{"formula": "MgTiNi4", "sg": "F-43m", "case": "Cu substituting for Ni, 1 in 16", "xc": "BEEF-vdW", "substitution energy E_sub [eV]": 0.45}
{"formula": "Cs2NiBr5", "sg": "I4mm, no. 107", "case": "(100) face, 7.5 Å thick film", "xc": "PBEsol", "E_vac − E_VBM [eV]": 5.77}
{"formula": "In6N2AsPSb2", "sg": "Cm, no. 8", "xc": "HSE06", "D(E) averaged from about 0.4 eV below to about 0.4 eV above EF [states/eV per atom]": 0.132, "In3NAsSb–In3NPSb mixing energy (P3m1 endmembers as reference) [meV per atom]": 0.488}
{"formula": "titanite-type CaGe2O5", "sg": "C2/c, no. 15", "case": "Ba-on-Ca substitution, substituted fraction x = 1/4", "xc": "PBEsol", "calculated widest band gap in the vicinity of the Fermi level [eV]": 2.525, "calculated E_gap (HOMO-LUMO) [eV]": 2.525}